monoclinic Mo1 O4 Sc1 (C2/m, no. 12)
functional: hybrid DFT (HSE06)
calculated band-gap energy: 1.64 eV

hexagonal In3 Rh2 Ti3 (P-62m, no. 189)
functional: DFT (r2SCAN)
cell volume per atom: 17.6 A^3/atom

trigonal Br2 Cl4 Cu3 Ga1 (P31m, no. 157)
functional: r²SCAN+D4
magnetic moment: 0.00 μB/atom

monoclinic As1 K1 S2 (C2/c, no. 15)
functional: r²SCAN+rVV10
remark: without LO-TO splitting
top zone-centre optical mode: 378 cm⁻¹

Pd3Pb2Se2 (R-3m)
functional: DFT (r2SCAN)
spin polarization P of the electric current (P < 0 for minority spin): 0.0 %
minimum plasma frequency over all directions: 2.00 eV
largest plasma energy ħω_p along any direction: 2.14 eV
ρ0λ: 41.8 10⁻¹⁶ Ω m²
ρλ along the best axis: 37.2 10⁻¹⁶ Ω m²
ρ0λ along the worst transport axis: 44.6 10⁻¹⁶ Ω m²

fluorite-type LuH2
functional: DFT (r2SCAN)
magnetic moment: 0.00 μB/atom

rhombohedral Ge1 Li3 (R-3m, no. 166)
functional: DFT (r2SCAN)
magnetic moment: 0.00 μB/atom

orthorhombic Bi1 F4 (Cmcm, no. 63)
functional: r²SCAN+rVV10
mass density: 6.58 g/cm^3
cohesive energy of the solid: 3.35 eV/atom
density of states at the Fermi level: 0.362 per eV per atom

rhombohedral Ce1 Ni2 Si1 (R-3m, no. 166)
functional: DFT (r2SCAN)
formation energy from the elements: -0.65 eV/atom

LaAl2C2 (P-3m1)
functional: DFT (r2SCAN)
phonon-limited resistivity at 300 K along the most conductive direction (r2SCAN): 17.50 micro-ohm cm
resistivity anisotropy ρ_max/ρ_min (r2SCAN): 13.80
r2SCAN electron-phonon resistivity at 77 K in the Ziman approximation: 3.78 micro-ohm cm
temperature coefficient of the phonon-limited resistivity at 300 K: 0.389 % per K
Drude relaxation time at 300 K (r2SCAN): 9.5 fs
ħω_p (r²SCAN): 4.50 eV

Yb2Ga (Pnma)
functional: DFT (r2SCAN)
magnetic moment: 0.00 μB/atom

monoclinic B1 La1 Mg1 O4 (P21/c, no. 14)
functional: DFT (r2SCAN)
magnetic moment: 0.00 μB/atom